According to vdW-DF-C09, Ag5Al2 in R-3m has an electronic DOS in a window of about ±0.2 eV centered on the Fermi energy of 0.278 states/eV per atom.